DFT results

With DD-r²SCANH with spin-orbit coupling, we obtain for yttrium oxybromide (R3̄m, no. 166) an excess of the least direct gap over the band gap by DD-r2SCANH of 0.42 eV.